DFT results

| Crystal | Symmetry | Case | Functional | Result |
|---|---|---|---|---|
| In2GeS | R-3m | - | r2SCAN+SOC | density of states within about 0.2 eV of the Fermi energy 0.387 states/eV per atom; avg. Fermi velocity vF 8.205 10⁵ m/s |
| Cd4S5Sn | No. 139 | at 0.5 gigapascals | r2SCAN | density of states within about 0.2 eV of the Fermi energy 0.084 states/eV per atom |
| CuY3 | No. 123 | - | rMS-RPBEl | density of states within about 0.2 eV of the Fermi energy 1.453 states/eV per atom; avg. Fermi velocity vF 2.309 10⁵ m/s |
| MoTi | No. 139 | - | r2SCAN | density of states within about 0.2 eV of the Fermi energy 1.272 states/eV per atom |